Simulation summary

tetragonal XeCl2 in I4/mmm by SG4 (remark: doubtful: it includes the strain energy of another functional's geometry) => ΔEf 0.01 eV atom⁻¹